DFT results

r²SCAN run on scandium trialuminide [No. 221], S at a vacancy trap on the Al sublattice, sulfur with 8 Al and 4 Sc in its coordination shell finished: vibrational energy ħω of S in the fixed host (lowest of three modes) = 18 meV, vibrational energy ħω of S in the fixed host (middle of three modes) = 18 meV, vibrational energy ħω of S in the fixed host (highest of three modes) = 23 meV